Task: estimate the r²SCAN+rVV10 result for clean TaC(100) with adsorbed NH3 (coverage 0.78 per nm², intact).
Answer: shortest N-Ta bond length between adsorbate and surface 2.33 Å and largest change in N-H bond length on adsorption 0.002 Å

Q: What does RPBE give for N2H4 on bare θ-phase TaN(0001) terminating in Ta (coverage 1.12 per nm², intact) (remark: the surface is metastable, as it has a lower form; at best metastable, as a reacted form is lower in r2SCAN+rVV10)?
A: The shortest N-Ta bond length between adsorbate and surface is 2.36 Å.

Task: estimate the vdW-DF2 result for NH2 adsorbed on bare Ta(110) (coverage 0.81 per nm², intact).
Answer: shortest N-Ta bond length between adsorbate and surface 2.30 Å